DFT-PBEsol run on CsZnInCl6 in P312 finished: shear modulus (Hill average) = 7.34 GPa, Young's modulus (Hill average) = 19.47 GPa, elastic constant C11 = 35.92 GPa, elastic constant C12 = 16.51 GPa, elastic constant C13 = 11.80 GPa
rVV10 run on TiSn4S5Se5 in Cm finished: shear modulus (Hill average) = 17.44 GPa, Young's modulus (Hill average) = 44.70 GPa, Poisson's ratio (Hill average) = 0.282
PET-OMAD-S (machine-learned potential) run on HfTiInAl in I4/mmm finished: shear modulus (Hill average) = 53.15 GPa, Young's modulus (Hill average) = 136.3 GPa, highest zone-centre vibration of the computed cell = 325.0 cm⁻¹, energy of mixing from Ti2InAl and Hf2InAl in the P4/mmm structure = 7.656 meV/atom, Poisson's ratio (Hill average) = 0.282, longitudinal speed of sound in a polycrystal = 4.591 km/s
MACE-MPA-0 (machine-learned potential) run on Zr4N5 in I4/m finished: shear modulus (Hill average) = 110.5 GPa, Young's modulus (Hill average) = 275.7 GPa, elastic constant C11 = 301.5 GPa, elastic constant C12 = 53.19 GPa, elastic constant C13 = 152.5 GPa, elastic constant C33 = 386.3 GPa
SevenNet-0 (machine-learned potential) run on Sc2ZrPd in P4/mmm (remark: doubtful: it relaxed to a cell whose proportions differ from the given one's by over 8%) finished: shear modulus (Hill average) = 15.71 GPa, Young's modulus (Hill average) = 43.91 GPa, elastic constant C11 = 96.27 GPa, elastic constant C12 = 61.77 GPa, elastic constant C13 = 64.87 GPa, elastic constant C33 = 75.99 GPa
SevenNet-0 (machine-learned potential) run on silver zinc phosphate in I-4 finished: shear modulus (Hill average) = 17.59 GPa, Young's modulus (Hill average) = 48.62 GPa, elastic constant C11 = 98.39 GPa, elastic constant C12 = 54.42 GPa, elastic constant C13 = 60.59 GPa, elastic constant C33 = 74.38 GPa
SevenNet-l3i5 (machine-learned potential) run on VMnFeCo in F-43m finished: shear modulus (Hill average) = 37.37 GPa, Young's modulus (Hill average) = 103.5 GPa, elastic constant C11 = 161.4 GPa, elastic constant C12 = 142.6 GPa, elastic constant C44 = 84.65 GPa, Poisson's ratio (Hill average) = 0.384
PET-OMat-S (machine-learned potential) run on Zr4Ta2NiGe2 in Amm2 finished: shear modulus (Hill average) = 68.01 GPa, Young's modulus (Hill average) = 175.6 GPa, highest zone-centre vibration of the computed cell = 250.4 cm⁻¹, energy of mixing from Zr6NiGe2 and Ta6NiGe2 in the P-62m structure = 74.63 meV/atom, Poisson's ratio (Hill average) = 0.291, longitudinal speed of sound in a polycrystal = 4.998 km/s
DFT-PBEsol run on PbMn2Cl6 in P-31m finished: shear modulus (Hill average) = 13.72 GPa, Young's modulus (Hill average) = 36.86 GPa, elastic constant C11 = 63.05 GPa, elastic constant C12 = 34.09 GPa, elastic constant C13 = 30.22 GPa, elastic constant C33 = 45.08 GPa
PET-OMat-S (machine-learned potential) run on NaLaTl2I6 in R3 finished: shear modulus (Hill average) = 3.92 GPa, Young's modulus (Hill average) = 10.55 GPa, elastic constant C11 = 17.22 GPa, elastic constant C12 = 10.21 GPa, elastic constant C13 = 8.64 GPa, elastic constant C33 = 13.39 GPa
DFT-PBEsol run on Ba2MnB2O6 in C2/m (remark: not the ground state) finished: shear modulus (Hill average) = 34.14 GPa, Young's modulus (Hill average) = 90.69 GPa, largest spin moment on one atom = 4.285 μB, Poisson's ratio (Hill average) = 0.328, longitudinal speed of sound in a polycrystal = 5.001 km/s, transverse speed of sound in a polycrystal = 2.530 km/s
PET-OMat-S (machine-learned potential) run on Ti2TaAlC2 in P-3m1 finished: shear modulus (Hill average) = 124.0 GPa, Young's modulus (Hill average) = 299.1 GPa, elastic constant C11 = 332.6 GPa, elastic constant C12 = 82.40 GPa, elastic constant C13 = 93.57 GPa, elastic constant C33 = 319.8 GPa
PET-OMAD-S (machine-learned potential) run on Zn2SeTe in I-42m finished: shear modulus (Hill average) = 24.96 GPa, Young's modulus (Hill average) = 64.90 GPa, elastic constant C11 = 75.38 GPa, elastic constant C12 = 44.04 GPa, elastic constant C13 = 43.66 GPa, elastic constant C33 = 73.81 GPa
MACE-MPA-0 (machine-learned potential) run on Ac3La in Pm-3m finished: shear modulus (Hill average) = 19.07 GPa, Young's modulus (Hill average) = 46.51 GPa, energy of mixing from Ac and La in the Fm-3m structure = 5.217 meV/atom, Poisson's ratio (Hill average) = 0.220, longitudinal speed of sound in a polycrystal = 2.598 km/s, transverse speed of sound in a polycrystal = 1.557 km/s
PET-OMat-S (machine-learned potential) run on YScCr2O8 in I-4m2 finished: shear modulus (Hill average) = 48.11 GPa, Young's modulus (Hill average) = 128.2 GPa, elastic constant C11 = 202.0 GPa, elastic constant C12 = 63.92 GPa, elastic constant C13 = 88.98 GPa, elastic constant C33 = 284.0 GPa
SevenNet-0 (machine-learned potential) run on Ca2Mg2Cu in R-3m finished: shear modulus (Hill average) = 12.65 GPa, Young's modulus (Hill average) = 33.66 GPa, elastic constant C11 = 57.83 GPa, elastic constant C12 = 28.03 GPa, elastic constant C13 = 20.27 GPa, elastic constant C33 = 48.11 GPa
PET-OMat-S (machine-learned potential) run on Fe4As4TeSe3 in P1 finished: shear modulus (Hill average) = 86.80 GPa, Young's modulus (Hill average) = 213.9 GPa, highest zone-centre vibration of the computed cell = 357.5 cm⁻¹, energy of mixing from FeAsTe and FeAsSe in the P21/c structure = 15.52 meV/atom, Poisson's ratio (Hill average) = 0.232, longitudinal speed of sound in a polycrystal = 5.794 km/s
SevenNet-0+D3(BJ) (machine-learned potential) run on CsRbSn4Br10 in I422 finished: shear modulus (Hill average) = 7.10 GPa, Young's modulus (Hill average) = 18.00 GPa, highest zone-centre vibration of the computed cell = 160.7 cm⁻¹, energy of mixing from RbSn2Br5 and CsSn2Br5 in the I4/mcm structure = 0.676 meV/atom, Poisson's ratio (Hill average) = 0.268, longitudinal speed of sound in a polycrystal = 2.194 km/s
SevenNet-l3i5 (machine-learned potential) run on Ca2PtAu in P2_1/m finished: shear modulus (Hill average) = 20.58 GPa, Young's modulus (Hill average) = 54.87 GPa, Poisson's ratio (Hill average) = 0.333, longitudinal speed of sound in a polycrystal = 3.201 km/s, transverse speed of sound in a polycrystal = 1.601 km/s, elastic Debye temperature = 184.3 K
PBEsol+D3 run on K2TeI4 in I4/mmm finished: shear modulus (Hill average) = 5.81 GPa, Young's modulus (Hill average) = 14.92 GPa, elastic constant C11 = 33.50 GPa, elastic constant C12 = 7.76 GPa, elastic constant C13 = 2.59 GPa, elastic constant C33 = 17.54 GPa
SevenNet-0 (machine-learned potential) run on Nb2VMo in Fm-3m finished: shear modulus (Hill average) = 29.26 GPa, Young's modulus (Hill average) = 83.75 GPa, elastic constant C11 = 262.8 GPa, elastic constant C12 = 172.7 GPa, elastic constant C44 = 21.77 GPa, Poisson's ratio (Hill average) = 0.431
PET-OMAD-S (machine-learned potential) run on Pt5AgZn6 in Cmmm finished: shear modulus (Hill average) = 61.36 GPa, Young's modulus (Hill average) = 164.5 GPa, Poisson's ratio (Hill average) = 0.341, longitudinal speed of sound in a polycrystal = 4.189 km/s, transverse speed of sound in a polycrystal = 2.059 km/s, elastic Debye temperature = 284.9 K
DFT (r2SCAN) run on BaLaAsSe in R3m finished: shear modulus (Hill average) = 30.70 GPa, Young's modulus (Hill average) = 76.65 GPa, elastic constant C11 = 90.43 GPa, elastic constant C12 = 27.65 GPa, elastic constant C13 = 34.44 GPa, elastic constant C33 = 83.09 GPa
DFT-PBEsol run on Hg2Ge2PAs3 in C2 finished: shear modulus (Hill average) = 30.65 GPa, Young's modulus (Hill average) = 79.30 GPa, Poisson's ratio (Hill average) = 0.294